Calculated properties

Crystal & Space group & Method & Result \\
\hline
Ce2O9As2 & Cmce, No. 64 & DFT (r2SCAN) & electric field gradient Vzz at Ce -10.7 ×10²¹ V/m²; EFG asymmetry parameter η at the Ce site 0.25; electric field gradient Vzz at As 4.50 ×10²¹ V/m²; EFG asymmetry parameter η at the As site 0.42; magnitude of the As quadrupole coupling constant 33.9 MHz; highest pure quadrupole resonance frequency of arsenic 17.4 MHz \\
AlNiNb & I4mm, No. 107 & DFT (r2SCAN) & electric field gradient Vzz at Nb 1.76 ×10²¹ V/m²; EFG asymmetry parameter η at the Nb site 0.00; magnitude of the Nb quadrupole coupling constant 13.6 MHz; highest pure quadrupole resonance frequency of niobium 2.27 MHz; electric field gradient Vzz at Ni -1.70 ×10²¹ V/m²; EFG asymmetry parameter η at the Ni site 0.00 \\